formula  space group  case  method  remark  result
Li<sub>2</sub>BaHfO<sub>4</sub>  I-42m  -  DFT (PBEsol)  without LO-TO splitting  top optical phonon 681 cm⁻¹
HfMoS<sub>3</sub>Te  P3m1  -0.8% equibiaxial strain in (0001)  r2SCAN+rVV10  -  lowest optical phonon at the zone centre (negative if imaginary) 23.19 cm⁻¹
Co<sub>2</sub>NiAl<sub>2</sub>  R3m  -  DFT (PBEsol)  -  energy of formation -0.36 eV per atom
CoAsTe  Pmn2<sub>1</sub>  -  SevenNet-0 (machine-learned potential)  -  bulk modulus 94 GPa